Within MS1, tetragonal HgMn6Te7 [I-4m2, no. 119] is found to have a magnetic moment of 2.14 μB/atom.
Within r²SCAN, orthorhombic Fe8Co3Pt2Ni3 [Amm2, no. 38] ((100) in-plane biaxial strain of -1.6%) is found to have a magnetic moment of 1.92 μB/atom.
tetragonal ZrNbV2N4 [P4/mmm, no. 123] was studied in HSE, where its magnetic moment equals 0.46 μB/atom.
Within GGA-PBEsol, tetragonal Sc2Ni9Ga [P4/mmm, no. 123] (+2.4% biaxial (001) strain at constant perpendicular cell length) (remark: doubtful: the run may have ended in a false, metastable or unconverged electronic or spin state) is found to have a magnetic moment of 0.00 μB/atom.
Within HISS, Pd2Pt3Ni2 [I4mm] (on the lattice of Co2Pt3Ni2) is found to have a magnetic moment of 0.55 μB/atom.
Within GGA-PBEsol, orthorhombic PbVS3 [Cmc2_1, no. 36] (in the BaVS3 lattice) is found to have a magnetic moment of 0.14 μB/atom.
Within PBEsol+SOC, rhombohedral NiO [R3m, no. 160] is found to have a magnetic moment of 0.89 μB/atom.
Within r²SCAN, orthorhombic Nb2RuIrO8 [Imm2, no. 44] ((001) in-plane biaxial strain of +1%) is found to have a magnetic moment of 0.08 μB/atom.
trigonal W3Cr3C2N4 [P3m1, no. 156] was studied in r²SCAN, where its magnetic moment equals 0.64 μB/atom.
Within HSE, FePt2Co6 [C2/m] is found to have a magnetic moment of 1.73 μB/atom.
monoclinic Ni2Ru [P2/m, no. 10] was studied in r²SCAN, where its magnetic moment equals 0.42 μB/atom.
rhombohedral Sc2Fe3Ir [R-3m, no. 166] (spin-parallel state) was studied in DFT-LDA, where its magnetic moment equals 0.73 μB/atom.
tetragonal HfFe6Ir [P4/mmm, no. 123] (in the VFe6Ir lattice) was studied in WC, where its magnetic moment equals 1.58 μB/atom.
rhombohedral CrTi2HfN4 [R3m, no. 160] (under 8 GPa pressure) was studied in r²SCAN, where its magnetic moment equals 0.29 μB/atom.
Within MS-PBEl, Mn5W4 [P-3m1] is found to have a magnetic moment of 0.22 μB/atom.
rhombohedral Mn2Fe3GaS8 [R-3m, no. 166] was studied in HSE, where its magnetic moment equals 0.93 μB/atom.